Calculations on the gas-phase reaction [CaMe2]2 → 2 CaMe2 with ωB97M(2)//PBE0-D3(BJ) (remark: not checked against measurements) yield a dissociation enthalpy at 298 K of 212.7 kJ/mol.